Compound & Symmetry & Functional & Lowest optical-branch frequency at the BZ center (negative for an imaginary mode) [1/cm] \\
\hline
PtNiAl$_{3}$ & P3m1 & r²SCAN+rVV10 & 155.3 \\
ScNb$_{2}$VB$_{4}$ & Amm2 & MACE-MPA-0 (machine-learned potential) & 178.6 \\
Ti3MoCN & Imm2 & PET-OMat-S (machine-learned potential) & 144.0 \\
Al$_{2}$NP & R$\bar{3}$m & PET-OMAD-S (machine-learned potential) & 230.5 \\